Calculated properties

crystal; system; functional; remark; NQCC C_Q for ¹⁷O [MHz]
amorphous oxide of In and Zn in the atomic ratio 1:3; "O atom (bonded to 4 In; 3.14 Å from the defect) at an O vacancy (charge 0; the missing O was bonded to 2 In and 2 Zn; nearest metals Zn at 1.6 Å, Zn at 1.8 Å, In at 1.9 Å, In at 2.8 Å and Zn at 2.9 Å)"; HSE06 on r²SCAN geometries; "such values missed their lab check; a learned potential made the glass"; -1.92